First-principles data

We ran transition-state theory on r2SCAN+rVV10 on the reaction [C5H7O2]* + MoO2Cl2 → Cl* + [C5H7O2]MoO2Cl* at a full inhibitor layer of acetylacetone (enol) (bound by Hacac + OH* → C5H7O2* + H2O; 3.0 per nm²) on hydroxylated monoclinic ZrO2(-111), with 4.5 bridging OH per nm² (1.33 nm² cell, gas at 10 Pa) (remark: not checked against measurements; an unconfirmed saddle; the product can fall back, so it assumes a further step that takes 1 s; with estimated vibrations) and found that its log10 of the net rate per site in s⁻¹, ignoring competing reactions (250 °C) is -9.5, its log10 of the net rate per site in s⁻¹, ignoring competing reactions (400 °C) is -10.6 and its log10 of the net rate per site in s⁻¹, ignoring competing reactions (550 °C) is -11.4.
We ran LDA on anatase-phase TiO2 in which 1 Sc and 1 Ta replace Ti atoms in a cell of 16 formula units (most favorable arrangement found, no external stress) (remark: the same calculation in r2SCAN+rVV10 missed its lab check; these methods wrongly put other TiO2 phases below rutile) and found that its energy relative to the rutile phase is -27.8 meV per formula unit.
When a surface O atom (bonded to 2 Ti; 1.2 Å below the surface's top heavy atom; one of 3 alike) of chlorinated rutile TiO2(110), with 2.6 terminal Cl and 2.6 bridging Cl per nm² is calculated with r2SCAN on r2SCAN+rVV10 geometries, the Bader charge of O (ground state) is -0.98 e, the Bader charge of O (with the core hole, counting its charge) is -0.65 e and the range of the initial-state O 1s shifts over the like atoms (highest less lowest) is 0.13 eV.
When an O atom (neighbours Zn at 2.09 Å (which has 5 O), In at 2.14 Å (5 O), In at 2.15 Å (4 O), In at 2.15 Å (5 O); 2.48 Å from the defect) at an O vacancy holding two H (charge 0; as two H on metals; the missing O was bonded to 3 In and 1 Zn; nearest metals Zn at 1.9 Å, In at 2.2 Å, In at 2.2 Å, In at 2.3 Å and Zn at 3.0 Å) in a-InGaZnO4 is calculated with LAK ΔSCF on r2SCAN geometries (remark: not checked against measurements; a learned potential made the glass), the core-level O 1s binding-energy shift (relative to its element's mean in the defect-free film) is 0.20 eV.
When Al,Ge-codoped t-ZrO2 (P42/nmc) with 12.5% Al and 6.25% Ge on the cation sublattice and 3.12% of O sites vacant for charge compensation (stress-free, Zr26Al4Ge2O62 SQS supercell, one configuration) is calculated with HSE06 (remark: not checked against measurements; the tetragonal cell is distorted, and is tetragonal only on average), the shortest edge of the pseudocubic cell is 5.036 Å, the middle edge of the pseudocubic cell is 5.040 Å and the longest edge of the pseudocubic cell is 5.188 Å.
When the reaction CH3C(CH2)O* + O* → CH2C(CH2)O* + OH* on the Ru(10-15) surface is calculated with RPBE//rev-vdW-DF2 (remark: not checked against measurements), the reaction energy (each species adsorbed separately) is 0.25 eV.
When an isolated system of one neutral silicon atom and one neutral lutetium atom (ΔE = E_pair − ΣE_atom, lowest electronic state identified) is calculated with scalar-relativistic LDA (remark: not checked against measurements), the interaction energy (2 Å apart) is -1.080 eV and the interaction energy (2.2 Å apart) is -2.599 eV.
When Cl solute at the Σ5(210)[001] STGB in bcc Mo (Γ = 1/0.89 atoms/nm²) is calculated with r2SCAN (remark: this method missed its lab check), the segregation energy from a substitutional site in bulk Mo (negative if bound) (most stable site) is -2.71 eV.
When Pt on Si's site in α-quartz SiO2 in P3221 (charge +1, spin 1/2, about C2 symmetry, nucleus: Si with 4 O at 1.59 to 1.68 Å, 3.15 Å from the atom with the most spin, mean of 2 alike) is calculated with HSE06 (remark: the ground state is unsure; the isotropic part lacks core polarization), the isotropic ²⁹Si hyperfine coupling a is 9.28 MHz and the axial ²⁹Si hyperfine coupling b (A∥ = a + 2b) is -0.31 MHz.
We ran RPBE on r2SCAN geometries on Ag on Ta's site in amorphous Ru37Ta37N26 (mean over sites) (remark: not checked against measurements; a learned potential made the glass; only 2 sites gave a value) and found that its substitution energy (against bulk Ag and bulk Ta) is 2.89 eV.
We ran r2SCAN+rVV10//rev-vdW-DF2 on SiH(CH3)2(a) → SiHCH3(a) + CH3(a) on the tungsten (110) surface (remark: not checked against measurements) and found that its reaction energy (each species adsorbed separately) is -0.92 eV.
When the gas-phase dissociative electron attachment e⁻ + RuCpEt → RuEt + Cp⁻ is calculated with ωB97M-V//ωB97X-D3(BJ) (remark: not checked against measurements; a species has a lower, rearranged form), the thermochemical threshold energy at 0 K is 2.44 eV.
We ran r2SCAN+rVV10 on a free-standing (111) slab of monoclinic (P21/c) HfO2 with 3 cation layers (clean slab with optimized in-plane lattice vectors, areas as cleaved) (remark: this method missed its lab check) and found that its change from the bulk in the spacing between cation layers 1 and 2 (counted from the surface, mean of both faces) is 1.5 %.
When an isolated system of one neutral indium atom and one neutral barium atom (ΔE = E_pair − ΣE_atom, lowest electronic state identified) is calculated with scalar-relativistic CCSD(T) (remark: not checked against measurements), the interaction energy (1 Å apart) is 309.4 eV, the interaction energy (1.1 Å apart) is 201.5 eV, the interaction energy (1.2 Å apart) is 135.0 eV, the interaction energy (1.3 Å apart) is 92.74 eV, the interaction energy (1.4 Å apart) is 64.91 eV and the interaction energy (1.5 Å apart) is 45.96 eV.
When the Ru⁻ + O2CH dissociation channel of gaseous Ru(O2CH)⁻ is calculated with ωB97M-V//ωB97X-D3(BJ) (remark: not checked against measurements; an atom's spin-orbit lowering may be too small), the dissociation energy at 0 K is 4.02 eV.
When the ligand transfer Cl* + Zn(C2H5)2 → C2H5* + ZnCl(C2H5), which hands C2H5 to a top Cu atom (originally bonded to 4 Cl) on CuCl2(001) slab (A = 1.67 nm² per surface cell) is calculated with r2SCAN+rVV10 (remark: this method missed its lab check on barriers; a barrierless path may exist; a higher saddle may lie on the way; a lower magnetic state may exist; a spin crossing wasn't calculated), the transition-state energy (relative to the separated reactants) is 0.07 eV and the reverse barrier (from the adsorbed products) is 0.86 eV.
We ran RPBE//rev-vdW-DF2 on the (001) surface plane of orthorhombic platinum silicide (PtSi) in Pnma (outer planes as cut: Pt/Pt/Si/Si at depths of 0.0/0.7/1.3/2.3 Å, axes: 5.7 × 3.6 × 6.0 Å) (remark: not checked against measurements) and found that its work function is 4.80 eV. In experiments on PtSi (Pnma), the work function is 5.4 eV (approximate mid-value of reported values).
We ran r2SCAN ΔSCF on r2SCAN+rVV10 geometries on a surface Rh atom (bonded to H and 9 Rh; level with the adsorbate-free surface's top heavy atom; one of 2 alike) beside reacted HCOOH (split into CHO2 (on Rh) and H (on Rh)) on bare Rh(111) (coverage 1.01 per nm²) (remark: other products may be lower) and found that its core-level Rh 3d5/2 binding energy (from the Fermi level, calibrated to one measured line) is 306.73 eV, its core-level Rh 3d5/2 binding-energy shift (relative to the substrate's own line) is -0.49 eV, its initial-state part of the Rh 3d5/2 shift (relative to the substrate's own line) is -0.55 eV and its final-state (screening) part of the Rh 3d5/2 shift (relative to the substrate's own line) is 0.06 eV.
We ran RPBE on the CsCl-type RuAl Σ3 (111)[1-10] symmetric tilt boundary with Si replacing Ru (1.62 solute atoms/nm²) (remark: not checked against measurements) and found that its segregation energy from the same sort of site in bulk RuAl (negative if bound) (most stable site) is -1.32 eV.
We ran optB88-vdW//rev-vdW-DF2 on the reaction MoO2Br2* → MoO2Br* + Br* on Si-terminated tetragonal MoSi2(112) precovered with 12.1 O per nm² (1.24 nm² cell) (remark: the same calculation in rev-vdW-DF2 missed its lab check on clean surfaces' barriers; the surface itself rearranges; the layer has a lower arrangement that the search missed; the layer rearranges into a higher form than its reference, and a lower one may exist; may include a further rebuilding of the surface) and found that its reverse activation barrier from the separately adsorbed products is 2.02 eV.
When a substitutional iodine atom in c-silicon (charge state +1, free-carrier scattering neglected, defect concentration 1 × 10²⁰ cm⁻³) is calculated with PBEsol (partly with r2SCAN force constants) + T-matrix and Boltzmann transport (remark: the same calculation in r2SCAN missed its lab check on dopants that give free carriers; rough, as its electronic state depends on the k-points), the mean phonon-defect scattering rate (1 THz) is 1.4 ns⁻¹, the mean phonon-defect scattering rate (1.5 THz) is 24 ns⁻¹, the mean phonon-defect scattering rate (2 THz) is 560 ns⁻¹, the mean phonon-defect scattering rate (3 THz) is 130 ns⁻¹, the mean phonon-defect scattering rate (4 THz) is 150 ns⁻¹ and the mean phonon-defect scattering rate (6 THz) is 120 ns⁻¹.
When lutetium-doped Al0.75Sc0.25N, rocksalt phase, doping level 8.33% of cation sites (stress-free, Al32Sc12Lu4N48 SQS supercell, one configuration) is calculated with r2SCAN+rVV10, the effective coordination number of Al is 5.8, the mean bond length of Al is 2.075 Å, the effective coordination number of Sc is 5.9, the mean bond length of Sc is 2.170 Å, the effective coordination number of Lu is 5.9 and the mean bond length of Lu is 2.219 Å.
We ran r2SCAN on an O atom (bonded to 1 In, 1 Ga and 1 Zn; to 2 In, 1 Ga and 1 Zn without the defect; 2.62 Å from the defect) at interstitial H (charge -1; as H on metal; nearest metals Zn at 1.8 Å, In at 1.8 Å, In at 2.8 Å, Ga at 2.9 Å and In at 3.0 Å) in amorphous In-Ga-Zn-O (In:Ga:Zn = 4:1:1) (remark: not checked against measurements; a learned potential made the glass; usually not the lowest form at this charge; without the cell's charged background, about 0.2 eV higher per unit of positive charge; with the core hole its sign may differ) and found that its initial-state O 1s binding-energy shift (relative to its element's mean in the defect-free film) is 0.33 eV and its initial-state O 1s binding-energy shift (relative to the same atom without the defect) is -0.23 eV.
When the gas-phase reaction AlCp → Al + Cp is calculated with ωB97M(2)//PBE0-D3(BJ) (remark: not checked against measurements), the reaction enthalpy at 298 K is 405.2 kJ/mol.
When orthorhombic Sb1 Sn1 Ti1 in Fddd (relaxed using the r2SCAN functional, a the shortest axis and c the longest) is calculated with r2SCAN, the ballistic conductance per area (across the (001) plane) is 0.285 ×10¹⁵ S/m², the ballistic conductance per area (across the (100) plane) is 0.360 ×10¹⁵ S/m², the ballistic conductance per area (across the (010) plane) is 0.376 ×10¹⁵ S/m², the ballistic conductance per area (across the (110) plane) is 0.372 ×10¹⁵ S/m², the ballistic conductance per area (across the (101) plane) is 0.358 ×10¹⁵ S/m² and the ballistic conductance per area (across the (011) plane) is 0.367 ×10¹⁵ S/m².
We ran transition-state theory on r2SCAN+rVV10 on the reaction Si-O + H2 → Si-H + H-O of one molecule with one Si-O bond in H-containing amorphous SiOCN (11 at.% H, simulated as Si40O40N18C10H14) (at one 1.68 Å bond picked for a low transition state, with the attacked Si bonded to 2 O, 1 N and 1 C, and the leaving O to 2 Si at an angle of 153° to the bond) (remark: not checked against measurements; the glass is a bond-switching model; may be several orders of magnitude too high; no tunnelling or back reaction) and found that its log10 of the rate constant in s⁻¹ (once the molecule is beside the bond, 25 °C) is -19.8 and its log10 of the rate per bond in s⁻¹ (in equilibrium with the gas at 1 bar, 25 °C) is -23.2.
When the bond scission of adsorbed SiH3SiH2SiH2 that gives SiH2SiH2* and SiH3* on the Si-terminated (110) surface of Mo3Si is calculated with harmonic transition-state theory on rev-vdW-DF2 (remark: this method missed its lab check on barriers), the log10 of the backward rate constant in s⁻¹ (300 °C, per site at unit coverages) is 1.8.
When an isolated system of one neutral iodine atom and one neutral thallium atom (lowest-lying state found, rV(r)/(Z_1Z_2) in atomic units) is calculated with scalar-relativistic r2SCAN (remark: not checked against measurements; lacks spin-orbit coupling, which matters here), the screening function (1.2 Å apart) is 0.00300, the screening function (1.3 Å apart) is 0.00213, the screening function (1.4 Å apart) is 0.00152, the screening function (1.5 Å apart) is 0.00108, the screening function (1.6 Å apart) is 0.000761 and the screening function (1.8 Å apart) is 0.000348.
We ran ωB97M-V//r2SCAN+rVV10 on the reaction N-H* + MoCp2H2 → N-MoH2(C5H5)* + CpH (MoCp2H2 = bis(cyclopentadienyl)dihydridomolybdenum) on amorphous Si3N4 surface with 4.3 NH2 nm⁻² and 4.3 NH nm⁻² (slab cell with a surface area of 1.16 nm²) (remark: not checked against measurements; its edge-sharing tetrahedra may be unusually reactive; one patch of a glass that a learned potential made; the slab has a lower form) and found that its reaction energy (from the separated reactants to the adsorbed products) is 0.79 eV, its reaction energy (from the separated reactants to the separated products) is 1.82 eV, its reaction energy (from the separated reactants to the separated products, with the surface annealed) is 1.31 eV and its desorption energy of the gaseous product is 1.03 eV.
We ran B2GP-PLYP-D3(BJ)//ωB97X-D3(BJ) on gaseous GaMe2(CH2tBu) (name: dimethyl(neopentyl)gallium) and found that its vertical ionization energy is 8.94 eV.
We ran PBEsol on r2SCAN geometries on Cu_Zr substitutional defect in amorphous ZrB2 (average over sites) (remark: not checked against measurements; a learned potential made the glass) and found that its substitution energy (against bulk Cu and bulk Zr) is 2.61 eV.
When the reaction Ir(acac)(CO)2(g) → Ir(s) + 2 CH2CO(g) + 1/2 C2H2(g) + 2 CO(g) + H2(g) (acac: acetylacetonate) is calculated with ωB97M-V with measured sublimation enthalpies (remark: this method missed its lab check), the reaction enthalpy at 298 K is 4.63 eV.